First-principles data

Crystal & Space group & Functional & ω_max(Γ) of the simulation cell [1/cm] \\
\hline
La₃P₂Se & C2/m, no. 12 & PET-OMat-S (machine-learned potential) & 255.8 \\